Computed values

* displacement of one H$_2$O from aqueous [Ru(H$_2$O)$_6$]³⁺ by HPO$_4$²⁻ to form [Ru(HPO$_4$)(H$_2$O)$_5$]⁺, ligand, in any protonation state: phosphate: ωB97M-V/C-PCM//B3LYP-D4 with no outer waters (remark: the same calculation in ωB97M-V/SMD missed its lab check) log₁₀ K$_{bind}$ (25 °C) 43.5